Computed values

Within TASK, a Ga dangling bond (backed by three As) with Si in place of the Ga near the interface of Al2O3 on In0.5Ga0.5As(110) (0.8 Å into the In0.5Ga0.5As from interface 2, the lower (110) face of In0.5Ga0.5As against Al2O3) (remark: one site in one model; shallow levels aren't counted) is found to have a stable defect charge at E_F − E_V = 0, with E_V that of In0.5Ga0.5As of 1 e and a q (E_F at In0.5Ga0.5As CBM) of 0.00 e.